KRhCd3 [Cmmm] was studied in DFT (r2SCAN), where its net magnetization equals 0.0 Bohr magnetons per atom.
Within DFT (r2SCAN), Ba2MnO4 [I4/mmm] is found to have a highest magnetic moment on any atom of 2.48 μ_B, a net magnetization of 0.00 T and an energy gain of the FM state over the most stable alternative spin configuration of -40 meV per magnetic atom.
Al2Si2O5(OH)4 [P1] was studied in r²SCAN, of the electrons alone, at long wavelengths, where its RI equals 1.571 and its birefringence equals 0.015. In experiments on it, the refractive index is 1.564 (kaolinite, at 589 nm) and the size of the birefringence is 0.006 (kaolin, at 589 nm).
Within DFT (r2SCAN), Mg3ZrCu8 [P3m1] is found to have a D_calc of 6.58 g/cm³, a signed distance to the hull of all other phases (positive above) of 4 meV per atom, a cohesive energy (E_coh) of 3.64 eV per atom and a density of states at the Fermi level of 0.56 per eV per atom.
Within DFT (r2SCAN), CaTi2SnO6 [Pmc21] is found to have an E_f of -2.9 eV per atom.
Within hybrid DFT (HSE06), LiAg4F5 [I4] is found to have a calculated electronic band gap of 1.6 eV.
Within DFT (r2SCAN), a (011)-oriented MgAs2 surface [Pna21] (remark: may be polar) is found to have a surface energy per unit area of 0.6 J/m^2.
Hf2CoCuGe2 [Pmc21] (no spin) was studied in DFT (r2SCAN), where its D_calc equals 11.28 g/cm³, its cohesive energy (E_coh) equals 5.42 eV per atom and its density of states at the Fermi level equals 0.137 per eV per atom.